DFT results

Compound & Space group & System & Method & EA [eV] & experiment \\
\hline
Cu$_2$Ga$_2$Se$_3$S & C2, #5 & (110) face, Se-terminated, with Ga beneath, from the bulk band edges & HSE06 & 4.14 & - \\
tausonite (STO) & - & (110) face, terminated by a half-occupied layer of O, with SrTiO beneath, from the bulk band edges & r2SCAN & 4.12 & SrTiO3 (perovskite, Pm-3m): electron affinity = 4.1 eV \\
Bi$_4$O$_7$ & P$\bar{1}$, #2 & (110) face, Bi-terminated, with O beneath, from the bulk band edges & HSE06 & 3.16 & - \\
Ba$_2$CoO$_4$ & Pnma, #62 & (100) face, terminated by O (out of BaO), with Ba (out of BaO) and Ba beneath, from the bulk band edges & HSE06 & 1.55 & - \\
Cu2CdSiTeSe3 & Cm & (11-1) surface, ending in half a plane of Cd over Se, from the bulk band edges & HSE06 & 4.16 & - \\
CaIr$_2$P$_2$ & P3$_2$21, #154 & (0001) face, terminated by a half-occupied layer of CaIr, with P beneath, from the bulk band edges & HSE06 & 3.88 & - \\
Hg2ZnTe3 & Cc & (010) surface, ending in HgTe over HgTe, from the bulk band edges & HSE06 & 4.69 & - \\
orthorhombic perovskite strontium plumbate & - & (010) face, terminated by a half-occupied layer of O, with SrO beneath, from the bulk band edges & r2SCAN & 4.45 & - \\
Ba$_2$ZnF$_6$ & Cmce, #64 & (001) face, terminated by a half-occupied layer of F, with F beneath, from the bulk band edges & r2SCAN & 1.54 & - \\
YAgSn$_2$S$_4$ & P2/m, #10 & (100) face, terminated by a half-occupied layer of YSn, with 2 S beneath, from the bulk band edges & r2SCAN & 3.37 & - \\
Ba$_3$OS$_2$ & P$\bar{3}$m1, #164 & (10$\bar{1}$1) face, terminated by a half-occupied layer of Ba, with S, Ba and O beneath, from the bulk band edges & HSE06 & 1.18 & - \\
In4As3P & P-43m & (110) surface, ending in In2As2 over In2AsP, from the bulk band edges & r²SCAN+rVV10 & 4.81 & - \\